| Compound | Space group | System | Functional | Result |
|---|---|---|---|---|
| Sr3Sn2O7 | Cmcm | Ag substituting for Sr (8-fold site), 1 in 6 | HSE06 | calculated largest gap near EF 1.871 eV; calculated ε(lowest unoccupied) − ε(highest occupied) 0.724 eV; net spin magnetization integrated over the cell 1 μ_B; largest local magnetic moment (spin contribution) 0.360 μ_B |
| YAgSnTe3 | P21/m | neutral vacancy on the Te sublattice (next to 2 Sn and 3 Y), 24-site supercell | HSE06 | calculated largest gap near EF 0.878 eV; calculated ε(lowest unoccupied) − ε(highest occupied) 0.878 eV |
| Sc3Zr(11-20) surface | P-6m2 | 9.8 Å slab | HSE06 | calculated bandgap energy 0.0 eV |
| IrPtSi | F-43m | - | PBEsol | average DOS within approximately ±0.2 eV of the Fermi level 0.295 states/eV per atom; average Fermi velocity 10.51 10⁵ m/s; shear modulus (VRH average) 97.83 GPa; Young's modulus E in the Hill approximation 260.7 GPa; C11 484.1 GPa; C12 147.0 GPa |